{"compound": "TlAlPAs", "space_group": "Pmm2", "system": "keeping the InAlPAs lattice", "method": "PBEsol", "remark": "without LO-TO splitting", "highest-frequency Γ mode without LO–TO splitting [cm⁻¹]": 420}
{"compound": "2H-silicon carbide", "space_group": "P63mc", "system": "+2.4% equibiaxial strain in (10-10)", "method": "MEAM (force field)", "lowest optical phonon frequency at Γ (imaginary shown as negative) [cm⁻¹]": 274.2}